| crystal | symmetry | theory | result |
|---|---|---|---|
| hexagonal SrYS2 | P63/mmc | r2SCAN, for the best-conducting or the mean polarisation | ħω_p of the lowest plasmon (most conductive polarisation or polarisation average) 0.95 eV |
| tetragonal Li2HgSn | P4/mmm | DFT-LDA | average volume per atom 17.5 Å³/atom |
| Ca3GeN3 | R-3 | HSE | computed direct gap E_g^dir 1.66 eV; theoretical density 3.45 g/cm^3; energy relative to competing phases -9 meV/atom |
| tetragonal KTlCl2 | P4/mmm | DD-r2SCANH with spin-orbit coupling | lowest direct band-to-band transition energy minus band gap in DD-r2SCANH 0.56 eV |